1. In₄Al₈Fe₉ in P1: HSE03 net spin moment 1.0 μ_B/atom
2. CsCl-type AuTm in Pm3̄m, (110) surface, 7.5 Å thick layer: r²SCAN (remark: doubtful: the cells may be in different spin or electronic states, so their differences needn't come from the stated change) net spin moment 0.8 μ_B/atom
3. VCo4Ga3, (100) film, about 8 Å thick ({110} on the underlying cubic axes): DFT-LDA net spin moment 0.0 μ_B/atom
4. TiV₂O₅ in Cmcm, (001) surface, 4.9 Å thick layer: r²SCAN net spin moment 0.5 μ_B/atom
5. Ni₃PdFe₂Mn₂ in P4/mmm: r²SCAN net spin moment 2.0 μ_B/atom
6. CoIr₅NiRu₅ in Imm2: GGA-PBEsol net spin moment 0.1 μ_B/atom
7. SrMn2Ge2 in Fmmm: optB86b-vdW (remark: doubtful: the result may owe much to the strain of another method's geometry) net spin moment 1.3 μ_B/atom
8. orthorhombic perovskite RhSmO₃: HSE12 net spin moment 1.0 μ_B/atom
9. scheelite-type UGeO₄, (001) surface, 5.5 Å thick layer: r²SCAN (remark: doubtful: the cell isn't fully relaxed) net spin moment 0.3 μ_B/atom
10. LiCrSe2 in P-3m1: r²SCAN+rVV10 net spin moment 0.8 μ_B/atom
11. Ga₂Fe₁₂SiGe in I4/mmm: r²SCAN net spin moment 1.7 μ_B/atom
12. La2FeAlC in P4/mmm: rMS-RPBEl net spin moment 0.1 μ_B/atom
13. In₃FeSc₃Ge₂ in P6̄2m, (101̄0) surface, 6.1 Å thick layer: r²SCAN net spin moment 0.2 μ_B/atom
14. Co4NiCu in P3m1, (11-20) surface, 7.4 Å film: HSE (remark: doubtful: the run may have ended in a false, metastable or unconverged electronic or spin state) net spin moment 1.5 μ_B/atom
15. GaAlMn₂Ir₂Fe₂ in P4̄m2: HSE net spin moment 2.0 μ_B/atom
16. CrTa₂Se₆ in C2/m, sheet, 2 layers thick: r²SCAN+rVV10 net spin moment 0.3 μ_B/atom